Computed values

When Ge4SeTe3 (Pm) (at 2 GPa) is calculated with hybrid DFT (HSE06), the volume is 25.3 Å³ per atom.
We ran rVV10 on ordered Mg$_{0.5}$Cd$_{0.5}$Cl (R$\bar{3}$m, No. 166) and found that its volume is 27.9 Å³ per atom.
When NbV$_{2}$Ge$_{2}$ (P4/mbm, No. 127) is calculated with hybrid DFT (HSE06), the volume is 14.7 Å³ per atom.
We ran r2SCAN+rVV10 on Ga$_{2}$Mn$_{3}$Si (Cmmm, No. 65) and found that its volume is 12.7 Å³ per atom.